Computed values

interstitial hydrogen close to the interface between HfO<sub>2</sub> and GaAs(110), 0.2 Å into the GaAs from interface 2, the lower (110) face of GaAs against HfO2, bonded to 1 O at charge +1, bonded to 2 Hf at charge -1 by DFT-r2SCAN (remark: one site in one model; one charge is only metastable; its depth differs with its charge; the same calculation in HSE06 missed its lab check) -> (0/-1) charge transition level above the VBM of GaAs -0.39 eV
As dangling bond (backed by two Ga and one Al) with added NH2 near the interface of Al2O3 on As-terminated GaAs(001), 1.0 Å into the GaAs from interface 2, the lower As-terminated (001) face of GaAs against Al2O3 by HISS (remark: one site in one model; a metastable level in HSE06; a lower structure may be missing; the passivant also bonds to other atoms; includes a wider rearrangement of the stack; the same calculation in HSE06 missed its lab check) -> (+2/+1) charge transition level above the VBM of GaAs 0.13 eV